{"formula": "C2GeHf4P", "sg": "P-6m2", "case": "B replacing C (BC), 1 in 8", "xc": "HSE06 hybrid DFT", "density of states within about 0.4 eV of the Fermi energy [states/eV per atom]": 0.247}
{"formula": "Hf6NO", "sg": "P-31c", "xc": "HSE06 hybrid DFT", "density of states within about 0.4 eV of the Fermi energy [states/eV per atom]": 0.364}
{"formula": "Co5Cu2O2Pd", "sg": "I4/mmm", "xc": "DFT (PBEsol)", "density of states within about 0.4 eV of the Fermi energy [states/eV per atom]": 1.148, "spin polarisation of the electronic states near the Fermi level [%]": -71.64, "largest local spin magnetic moment μ_spin [μ_B]": 1.282}
{"formula": "BiIn2Se", "sg": "C2/m", "xc": "r2SCAN meta-GGA", "density of states within about 0.4 eV of the Fermi energy [states/eV per atom]": 0.340}
{"formula": "Ca2Pt3Zn", "sg": "R-3m", "case": "neutral N interstitial (N_{i}), 24-atom cell", "xc": "r²SCAN+SOC", "density of states within about 0.4 eV of the Fermi energy [states/eV per atom]": 0.349}
{"formula": "CoMo2Rh", "sg": "Pmmm", "xc": "DFT (PBEsol)", "density of states within about 0.4 eV of the Fermi energy [states/eV per atom]": 0.764, "modulus of rigidity (Hill average) [GPa]": 134.4, "VRH Young's modulus [GPa]": 349.2, "Voigt-Reuss-Hill Poisson ratio ν_VRH": 0.299, "polycrystalline longitudinal sound velocity [km s⁻¹]": 6.546, "shear sound speed (polycrystalline) [km s⁻¹]": 3.506}
{"formula": "Ag3Al2Ga", "sg": "Pmmn", "xc": "r²SCAN+D3(BJ)-ATM+SOC", "remark": "doubtful", "density of states within about 0.4 eV of the Fermi energy [states/eV per atom]": 0.213}
{"formula": "Ti4MnFe2Pd", "sg": "P4/mmm", "xc": "BEEF-vdW", "density of states within about 0.4 eV of the Fermi energy [states/eV per atom]": 0.632}
{"formula": "CaCu2Zn2", "sg": "I4/mmm", "xc": "HISS", "density of states within about 0.4 eV of the Fermi energy [states/eV per atom]": 0.352}
{"formula": "AlC2Ta2Zr3", "sg": "P3m1", "case": "neutral missing Ta atom (VTa) (site 1 of 2), 32-atom cell", "xc": "HSE06 hybrid DFT", "density of states within about 0.4 eV of the Fermi energy [states/eV per atom]": 0.429}
{"formula": "Y4Rh3Au", "sg": "P4/mmm", "case": "neutral Y vacancy (8-fold site), 32-atom cell", "xc": "mTASK", "density of states within about 0.4 eV of the Fermi energy [states/eV per atom]": 0.480}
{"formula": "Zr2TiNbN4", "sg": "P4mm", "case": "neutral Ti vacancy, 32-atom cell", "xc": "HISS", "density of states within about 0.4 eV of the Fermi energy [states/eV per atom]": 0.285}
{"formula": "Co3Ir3Ru", "sg": "P6_3/m", "xc": "HSE06 hybrid DFT", "density of states within about 0.4 eV of the Fermi energy [states/eV per atom]": 0.485, "spin polarisation of the electronic states near the Fermi level [%]": 2.30, "largest local spin magnetic moment μ_spin [μ_B]": 2.243}
{"formula": "Ga4InRhY", "sg": "P4/mmm", "case": "neutral In-on-Rh antisite defect (InRh), 28-atom cell", "xc": "r²SCAN+SOC", "density of states within about 0.4 eV of the Fermi energy [states/eV per atom]": 0.333}
{"formula": "AlMo5PtRu", "sg": "Pmm2", "xc": "r²SCAN+D3(BJ)-ATM", "density of states within about 0.4 eV of the Fermi energy [states/eV per atom]": 0.581}
{"formula": "NbS6SnV", "sg": "P3m1", "case": "P replacing S (P_{S}) (site 5 of 6), 16.7% P", "xc": "rVV10", "density of states within about 0.4 eV of the Fermi energy [states/eV per atom]": 0.424, "spin polarisation of the electronic states near the Fermi level [%]": 54.55, "total magnetization of the cell [μ_B]": 1.062, "largest local spin magnetic moment μ_spin [μ_B]": 1.138}
{"formula": "HfRe3S4Te4", "sg": "R3m", "case": "neutral native Hf interstitial (Hf_{i}), 24-atom cell", "xc": "HSE06 hybrid DFT", "density of states within about 0.4 eV of the Fermi energy [states/eV per atom]": 0.218}
{"formula": "Au3V", "sg": "Pmmn", "case": "Nb replacing vanadium (Nb_{V}), 1 in 8", "xc": "TM", "density of states within about 0.4 eV of the Fermi energy [states/eV per atom]": 0.746, "spin polarisation of the electronic states near the Fermi level [%]": 10.92, "total magnetization of the cell [μ_B]": 2.028, "largest local spin magnetic moment μ_spin [μ_B]": 2.082}
{"formula": "Hf2Ge", "sg": "I4/mcm", "case": "Nb substituting for Hf, 1 in 16", "xc": "DFT (PBEsol)", "density of states within about 0.4 eV of the Fermi energy [states/eV per atom]": 0.428}
{"formula": "Ge2Sn3", "sg": "Cm", "case": "neutral missing Sn atom (VSn) (site 2 of 6), 30-atom cell", "xc": "mBEEF", "density of states within about 0.4 eV of the Fermi energy [states/eV per atom]": 0.279}
{"formula": "Co2Cu5Pt", "sg": "Cmmm", "case": "Zn replacing Co (ZnCo) (next to 2 Co and 10 Cu), 1 in 8", "xc": "DFT (PBEsol)", "density of states within about 0.4 eV of the Fermi energy [states/eV per atom]": 0.843, "spin polarisation of the electronic states near the Fermi level [%]": -59.68, "largest local spin magnetic moment μ_spin [μ_B]": 1.641}
{"formula": "CSb2Ti6", "sg": "P-62m", "xc": "r2SCAN meta-GGA", "density of states within about 0.4 eV of the Fermi energy [states/eV per atom]": 0.828}
{"formula": "η2-AlCu", "sg": "C2/m", "case": "Pd substituting for Al (next to 5 Al and 6 Cu), 1 in 15", "xc": "HSE06 hybrid DFT", "density of states within about 0.4 eV of the Fermi energy [states/eV per atom]": 0.189}
{"formula": "Al8Cu4Yb", "sg": "Immm", "case": "neutral Cu-on-Al antisite defect (CuAl) (14-fold site), 26-atom cell", "xc": "r2SCAN meta-GGA", "remark": "doubtful", "density of states within about 0.4 eV of the Fermi energy [states/eV per atom]": 0.690}